First-principles data

Formula & Symmetry & System & Theory & Result \\
\hline
PbMg2O4 & C2/m, no. 12 & - & DFT-LDA & atomic volume 12 Å³ per atom \\
CdPrTlSe3 & Cmcm, no. 63 & - & DFT (PBEsol) & near-Fermi-level density of states (DOS, window half-width ≈ 0.4 eV) 0.937 states/eV per atom; spin polarisation near the Fermi level 99.97 %; highest spin moment of any atom 2.028 Bohr magnetons \\
SnSc6GeS4 & C2/m, no. 12 & +2% uniaxial strain along [010] & SevenNet-0 (machine-learned potential) & strain energy per atom 1.331 meV/atom; uniaxial tensile stress (negative in compression) 1.071 GPa \\
IrRu2O6 & P-3m1, no. 164 & +0.8% biaxial strain in the (0001) plane & r2SCAN meta-GGA & atomic volume 10 Å³ per atom \\